Relaxed structures from a DFT study of HBr adsorbed on graphite(0001)

They can include metastable forms and reference structures, such as a clean host or a free molecule. Learned potentials proposed many of the starting structures, and made any amorphous part.

A slab (BrC150H), relaxed in r2SCAN+rVV10 with the first 100 atoms held:
152
Lattice="12.2736 0 0 -6.1368 10.6293 0 0 0 24" pbc="T T F"
C 0 0 5
C 2.455 0 5
C 4.909 0 5
C 7.364 0 5
C 9.819 0 5
C 0 1.417 5
C 2.455 1.417 5
C 4.909 1.417 5
C 7.364 1.417 5
C 9.819 1.417 5
C -1.227 2.126 5
C 1.227 2.126 5
C 3.682 2.126 5
C 6.137 2.126 5
C 8.591 2.126 5
C -1.227 3.543 5
C 1.227 3.543 5
C 3.682 3.543 5
C 6.137 3.543 5
C 8.591 3.543 5
C -2.455 4.252 5
C 0 4.252 5
C 2.455 4.252 5
C 4.909 4.252 5
C 7.364 4.252 5
C -2.455 5.669 5
C 0 5.669 5
C 2.455 5.669 5
C 4.909 5.669 5
C 7.364 5.669 5
C -3.682 6.378 5
C -1.227 6.378 5
C 1.227 6.378 5
C 3.682 6.378 5
C 6.137 6.378 5
C -3.682 7.795 5
C -1.227 7.795 5
C 1.227 7.795 5
C 3.682 7.795 5
C 6.137 7.795 5
C -4.909 8.503 5
C -2.455 8.503 5
C 0 8.503 5
C 2.455 8.503 5
C 4.909 8.503 5
C -4.909 9.921 5
C -2.455 9.921 5
C 0 9.921 5
C 2.455 9.921 5
C 4.909 9.921 5
C 0 0 8.342
C 2.455 0 8.342
C 4.909 0 8.342
C 7.364 0 8.342
C 9.819 0 8.342
C 1.227 0.709 8.342
C 3.682 0.709 8.342
C 6.137 0.709 8.342
C 8.591 0.709 8.342
C 11.046 0.709 8.342
C -1.227 2.126 8.342
C 1.227 2.126 8.342
C 3.682 2.126 8.342
C 6.137 2.126 8.342
C 8.591 2.126 8.342
C 0 2.834 8.342
C 2.455 2.834 8.342
C 4.909 2.834 8.342
C 7.364 2.834 8.342
C 9.819 2.834 8.342
C -2.455 4.252 8.342
C 0 4.252 8.342
C 2.455 4.252 8.342
C 4.909 4.252 8.342
C 7.364 4.252 8.342
C -1.227 4.96 8.342
C 1.227 4.96 8.342
C 3.682 4.96 8.342
C 6.137 4.96 8.342
C 8.591 4.96 8.342
C -3.682 6.378 8.342
C -1.227 6.378 8.342
C 1.227 6.378 8.342
C 3.682 6.378 8.342
C 6.137 6.378 8.342
C -2.455 7.086 8.342
C 0 7.086 8.342
C 2.455 7.086 8.342
C 4.909 7.086 8.342
C 7.364 7.086 8.342
C -4.909 8.503 8.342
C -2.455 8.503 8.342
C 0 8.503 8.342
C 2.455 8.503 8.342
C 4.909 8.503 8.342
C -3.682 9.212 8.342
C -1.227 9.212 8.342
C 1.227 9.212 8.342
C 3.682 9.212 8.342
C 6.137 9.212 8.342
C 0.082 1.358 11.702
C 2.537 1.358 11.701
C 4.991 1.358 11.699
C 7.446 1.358 11.699
C 9.901 1.358 11.701
C -1.145 2.066 11.702
C 1.309 2.066 11.702
C 3.764 2.066 11.698
C 6.219 2.066 11.695
C 8.673 2.066 11.698
C -1.145 3.483 11.701
C 1.309 3.483 11.701
C 3.764 3.483 11.694
C 6.219 3.483 11.687
C 8.674 3.483 11.695
C -2.373 4.192 11.698
C 0.082 4.192 11.702
C 2.537 4.192 11.698
C 4.991 4.191 11.687
C 7.446 4.191 11.688
C -2.372 5.609 11.698
C 0.082 5.609 11.701
C 2.536 5.609 11.697
C 4.99 5.608 11.687
C 7.447 5.608 11.688
C -3.599 6.318 11.695
C -1.145 6.318 11.701
C 1.309 6.318 11.7
C 3.763 6.318 11.694
C 6.219 6.318 11.69
C -3.6 7.735 11.698
C -1.145 7.735 11.702
C 1.309 7.735 11.701
C 3.764 7.735 11.698
C 6.219 7.736 11.697
C -4.827 8.444 11.699
C -2.373 8.444 11.701
C 0.082 8.444 11.702
C 2.537 8.444 11.701
C 4.991 8.444 11.698
C -4.827 9.861 11.701
C -2.373 9.861 11.702
C 0.082 9.861 11.702
C 2.537 9.861 11.702
C 4.991 9.861 11.701
C -6.055 10.57 11.701
C -3.6 10.57 11.702
C -1.145 10.57 11.701
C 1.309 10.57 11.702
C 3.764 10.57 11.701
H 6.304 5.756 14.195
Br 6.168 4.853 15.286

A slab (BrC150H), relaxed in r2SCAN+rVV10 with the first 100 atoms held:
152
Lattice="12.2736 0 0 -6.1368 10.6293 0 0 0 24" pbc="T T F"
C 0 0 5
C 2.455 0 5
C 4.909 0 5
C 7.364 0 5
C 9.819 0 5
C 0 1.417 5
C 2.455 1.417 5
C 4.909 1.417 5
C 7.364 1.417 5
C 9.819 1.417 5
C -1.227 2.126 5
C 1.227 2.126 5
C 3.682 2.126 5
C 6.137 2.126 5
C 8.591 2.126 5
C -1.227 3.543 5
C 1.227 3.543 5
C 3.682 3.543 5
C 6.137 3.543 5
C 8.591 3.543 5
C -2.455 4.252 5
C 0 4.252 5
C 2.455 4.252 5
C 4.909 4.252 5
C 7.364 4.252 5
C -2.455 5.669 5
C 0 5.669 5
C 2.455 5.669 5
C 4.909 5.669 5
C 7.364 5.669 5
C -3.682 6.378 5
C -1.227 6.378 5
C 1.227 6.378 5
C 3.682 6.378 5
C 6.137 6.378 5
C -3.682 7.795 5
C -1.227 7.795 5
C 1.227 7.795 5
C 3.682 7.795 5
C 6.137 7.795 5
C -4.909 8.503 5
C -2.455 8.503 5
C 0 8.503 5
C 2.455 8.503 5
C 4.909 8.503 5
C -4.909 9.921 5
C -2.455 9.921 5
C 0 9.921 5
C 2.455 9.921 5
C 4.909 9.921 5
C 0 0 8.342
C 2.455 0 8.342
C 4.909 0 8.342
C 7.364 0 8.342
C 9.819 0 8.342
C 1.227 0.709 8.342
C 3.682 0.709 8.342
C 6.137 0.709 8.342
C 8.591 0.709 8.342
C 11.046 0.709 8.342
C -1.227 2.126 8.342
C 1.227 2.126 8.342
C 3.682 2.126 8.342
C 6.137 2.126 8.342
C 8.591 2.126 8.342
C 0 2.834 8.342
C 2.455 2.834 8.342
C 4.909 2.834 8.342
C 7.364 2.834 8.342
C 9.819 2.834 8.342
C -2.455 4.252 8.342
C 0 4.252 8.342
C 2.455 4.252 8.342
C 4.909 4.252 8.342
C 7.364 4.252 8.342
C -1.227 4.96 8.342
C 1.227 4.96 8.342
C 3.682 4.96 8.342
C 6.137 4.96 8.342
C 8.591 4.96 8.342
C -3.682 6.378 8.342
C -1.227 6.378 8.342
C 1.227 6.378 8.342
C 3.682 6.378 8.342
C 6.137 6.378 8.342
C -2.455 7.086 8.342
C 0 7.086 8.342
C 2.455 7.086 8.342
C 4.909 7.086 8.342
C 7.364 7.086 8.342
C -4.909 8.503 8.342
C -2.455 8.503 8.342
C 0 8.503 8.342
C 2.455 8.503 8.342
C 4.909 8.503 8.342
C -3.682 9.212 8.342
C -1.227 9.212 8.342
C 1.227 9.212 8.342
C 3.682 9.212 8.342
C 6.137 9.212 8.342
C 0.069 1.301 11.691
C 2.524 1.3 11.704
C 4.979 1.3 11.705
C 7.434 1.3 11.699
C 9.888 1.302 11.683
C -1.158 2.009 11.686
C 1.297 2.009 11.699
C 3.751 2.009 11.706
C 6.206 2.009 11.704
C 8.661 2.009 11.693
C -1.158 3.426 11.695
C 1.297 3.426 11.702
C 3.751 3.426 11.706
C 6.206 3.426 11.704
C 8.661 3.426 11.699
C -2.385 4.134 11.699
C 0.069 4.134 11.701
C 2.524 4.135 11.705
C 4.979 4.134 11.706
C 7.434 4.135 11.704
C -2.385 5.552 11.704
C 0.069 5.552 11.704
C 2.524 5.552 11.706
C 4.979 5.552 11.706
C 7.434 5.552 11.706
C -3.613 6.26 11.706
C -1.158 6.26 11.705
C 1.297 6.26 11.705
C 3.751 6.26 11.706
C 6.206 6.26 11.706
C -3.613 7.678 11.706
C -1.158 7.678 11.706
C 1.296 7.678 11.705
C 3.751 7.677 11.704
C 6.206 7.677 11.706
C -4.84 8.386 11.705
C -2.385 8.386 11.706
C 0.069 8.386 11.705
C 2.524 8.386 11.702
C 4.979 8.385 11.703
C -4.84 9.804 11.703
C -2.385 9.804 11.706
C 0.069 9.803 11.704
C 2.523 9.803 11.697
C 4.979 9.803 11.696
C -6.066 10.513 11.695
C -3.612 10.512 11.704
C -1.158 10.512 11.705
C 1.296 10.512 11.7
C 3.75 10.513 11.689
H 10.744 0.009 14.14
Br 10.811 0.894 15.253

A slab (BrC150H), relaxed in r2SCAN+rVV10 with the first 100 atoms held:
152
Lattice="12.2736 0 0 -6.1368 10.6293 0 0 0 24" pbc="T T F"
C 0 0 5
C 2.455 0 5
C 4.909 0 5
C 7.364 0 5
C 9.819 0 5
C 0 1.417 5
C 2.455 1.417 5
C 4.909 1.417 5
C 7.364 1.417 5
C 9.819 1.417 5
C -1.227 2.126 5
C 1.227 2.126 5
C 3.682 2.126 5
C 6.137 2.126 5
C 8.591 2.126 5
C -1.227 3.543 5
C 1.227 3.543 5
C 3.682 3.543 5
C 6.137 3.543 5
C 8.591 3.543 5
C -2.455 4.252 5
C 0 4.252 5
C 2.455 4.252 5
C 4.909 4.252 5
C 7.364 4.252 5
C -2.455 5.669 5
C 0 5.669 5
C 2.455 5.669 5
C 4.909 5.669 5
C 7.364 5.669 5
C -3.682 6.378 5
C -1.227 6.378 5
C 1.227 6.378 5
C 3.682 6.378 5
C 6.137 6.378 5
C -3.682 7.795 5
C -1.227 7.795 5
C 1.227 7.795 5
C 3.682 7.795 5
C 6.137 7.795 5
C -4.909 8.503 5
C -2.455 8.503 5
C 0 8.503 5
C 2.455 8.503 5
C 4.909 8.503 5
C -4.909 9.921 5
C -2.455 9.921 5
C 0 9.921 5
C 2.455 9.921 5
C 4.909 9.921 5
C 0 0 8.342
C 2.455 0 8.342
C 4.909 0 8.342
C 7.364 0 8.342
C 9.819 0 8.342
C 1.227 0.709 8.342
C 3.682 0.709 8.342
C 6.137 0.709 8.342
C 8.591 0.709 8.342
C 11.046 0.709 8.342
C -1.227 2.126 8.342
C 1.227 2.126 8.342
C 3.682 2.126 8.342
C 6.137 2.126 8.342
C 8.591 2.126 8.342
C 0 2.834 8.342
C 2.455 2.834 8.342
C 4.909 2.834 8.342
C 7.364 2.834 8.342
C 9.819 2.834 8.342
C -2.455 4.252 8.342
C 0 4.252 8.342
C 2.455 4.252 8.342
C 4.909 4.252 8.342
C 7.364 4.252 8.342
C -1.227 4.96 8.342
C 1.227 4.96 8.342
C 3.682 4.96 8.342
C 6.137 4.96 8.342
C 8.591 4.96 8.342
C -3.682 6.378 8.342
C -1.227 6.378 8.342
C 1.227 6.378 8.342
C 3.682 6.378 8.342
C 6.137 6.378 8.342
C -2.455 7.086 8.342
C 0 7.086 8.342
C 2.455 7.086 8.342
C 4.909 7.086 8.342
C 7.364 7.086 8.342
C -4.909 8.503 8.342
C -2.455 8.503 8.342
C 0 8.503 8.342
C 2.455 8.503 8.342
C 4.909 8.503 8.342
C -3.682 9.212 8.342
C -1.227 9.212 8.342
C 1.227 9.212 8.342
C 3.682 9.212 8.342
C 6.137 9.212 8.342
C 0.061 1.326 11.7
C 2.516 1.326 11.7
C 4.97 1.325 11.701
C 7.425 1.325 11.701
C 9.88 1.325 11.701
C -1.166 2.034 11.701
C 1.288 2.034 11.7
C 3.743 2.034 11.701
C 6.198 2.034 11.701
C 8.653 2.034 11.701
C -1.166 3.451 11.7
C 1.288 3.451 11.701
C 3.743 3.451 11.7
C 6.198 3.451 11.698
C 8.653 3.451 11.698
C -2.393 4.16 11.697
C 0.061 4.16 11.7
C 2.516 4.16 11.7
C 4.97 4.16 11.697
C 7.425 4.159 11.694
C -2.393 5.577 11.692
C 0.061 5.577 11.7
C 2.516 5.578 11.7
C 4.97 5.577 11.693
C 7.425 5.577 11.686
C -3.62 6.287 11.683
C -1.166 6.286 11.696
C 1.288 6.286 11.7
C 3.743 6.286 11.697
C 6.196 6.287 11.684
C -3.621 7.704 11.685
C -1.166 7.703 11.696
C 1.288 7.703 11.7
C 3.743 7.703 11.697
C 6.198 7.704 11.685
C -4.848 8.412 11.686
C -2.393 8.412 11.693
C 0.061 8.412 11.7
C 2.516 8.412 11.7
C 4.97 8.412 11.693
C -4.848 9.829 11.694
C -2.394 9.829 11.697
C 0.061 9.829 11.7
C 2.516 9.829 11.701
C 4.971 9.829 11.697
C -6.076 10.538 11.697
C -3.621 10.538 11.697
C -1.166 10.538 11.7
C 1.288 10.538 11.701
C 3.743 10.538 11.7
H 7.423 6.15 14.026
Br 7.411 6.795 15.297

A slab (BrC150H), relaxed in r2SCAN+rVV10 with the first 100 atoms held:
152
Lattice="12.2736 0 0 -6.1368 10.6293 0 0 0 24" pbc="T T F"
C 0 0 5
C 2.455 0 5
C 4.909 0 5
C 7.364 0 5
C 9.819 0 5
C 0 1.417 5
C 2.455 1.417 5
C 4.909 1.417 5
C 7.364 1.417 5
C 9.819 1.417 5
C -1.227 2.126 5
C 1.227 2.126 5
C 3.682 2.126 5
C 6.137 2.126 5
C 8.591 2.126 5
C -1.227 3.543 5
C 1.227 3.543 5
C 3.682 3.543 5
C 6.137 3.543 5
C 8.591 3.543 5
C -2.455 4.252 5
C 0 4.252 5
C 2.455 4.252 5
C 4.909 4.252 5
C 7.364 4.252 5
C -2.455 5.669 5
C 0 5.669 5
C 2.455 5.669 5
C 4.909 5.669 5
C 7.364 5.669 5
C -3.682 6.378 5
C -1.227 6.378 5
C 1.227 6.378 5
C 3.682 6.378 5
C 6.137 6.378 5
C -3.682 7.795 5
C -1.227 7.795 5
C 1.227 7.795 5
C 3.682 7.795 5
C 6.137 7.795 5
C -4.909 8.503 5
C -2.455 8.503 5
C 0 8.503 5
C 2.455 8.503 5
C 4.909 8.503 5
C -4.909 9.921 5
C -2.455 9.921 5
C 0 9.921 5
C 2.455 9.921 5
C 4.909 9.921 5
C 0 0 8.342
C 2.455 0 8.342
C 4.909 0 8.342
C 7.364 0 8.342
C 9.819 0 8.342
C 1.227 0.709 8.342
C 3.682 0.709 8.342
C 6.137 0.709 8.342
C 8.591 0.709 8.342
C 11.046 0.709 8.342
C -1.227 2.126 8.342
C 1.227 2.126 8.342
C 3.682 2.126 8.342
C 6.137 2.126 8.342
C 8.591 2.126 8.342
C 0 2.834 8.342
C 2.455 2.834 8.342
C 4.909 2.834 8.342
C 7.364 2.834 8.342
C 9.819 2.834 8.342
C -2.455 4.252 8.342
C 0 4.252 8.342
C 2.455 4.252 8.342
C 4.909 4.252 8.342
C 7.364 4.252 8.342
C -1.227 4.96 8.342
C 1.227 4.96 8.342
C 3.682 4.96 8.342
C 6.137 4.96 8.342
C 8.591 4.96 8.342
C -3.682 6.378 8.342
C -1.227 6.378 8.342
C 1.227 6.378 8.342
C 3.682 6.378 8.342
C 6.137 6.378 8.342
C -2.455 7.086 8.342
C 0 7.086 8.342
C 2.455 7.086 8.342
C 4.909 7.086 8.342
C 7.364 7.086 8.342
C -4.909 8.503 8.342
C -2.455 8.503 8.342
C 0 8.503 8.342
C 2.455 8.503 8.342
C 4.909 8.503 8.342
C -3.682 9.212 8.342
C -1.227 9.212 8.342
C 1.227 9.212 8.342
C 3.682 9.212 8.342
C 6.137 9.212 8.342
C -0.064 0.11 11.722
C 2.391 0.11 11.721
C 4.846 0.11 11.722
C 7.301 0.11 11.723
C 9.755 0.11 11.722
C -0.064 1.527 11.722
C 2.391 1.527 11.722
C 4.846 1.527 11.723
C 7.301 1.527 11.722
C 9.755 1.527 11.721
C -1.291 2.236 11.72
C 1.164 2.236 11.722
C 3.619 2.235 11.722
C 6.073 2.235 11.721
C 8.528 2.236 11.719
C -1.291 3.653 11.716
C 1.164 3.653 11.721
C 3.619 3.653 11.722
C 6.073 3.653 11.718
C 8.528 3.653 11.713
C -2.518 4.361 11.708
C -0.064 4.361 11.717
C 2.391 4.361 11.721
C 4.846 4.361 11.719
C 7.301 4.361 11.712
C -2.517 5.777 11.699
C -0.063 5.778 11.716
C 2.391 5.779 11.722
C 4.846 5.778 11.719
C 7.3 5.778 11.706
C -3.745 6.486 11.696
C -1.291 6.487 11.708
C 1.164 6.487 11.72
C 3.619 6.487 11.721
C 6.073 6.487 11.713
C -3.746 7.904 11.708
C -1.29 7.904 11.714
C 1.164 7.904 11.721
C 3.619 7.904 11.722
C 6.073 7.904 11.716
C -4.974 8.614 11.716
C -2.517 8.614 11.714
C -0.063 8.613 11.72
C 2.391 8.613 11.722
C 4.846 8.613 11.721
C -4.973 10.031 11.72
C -2.518 10.031 11.72
C -0.063 10.03 11.722
C 2.391 10.03 11.723
C 4.846 10.03 11.722
H -3.501 7.119 14.121
Br -3.197 6.425 15.326
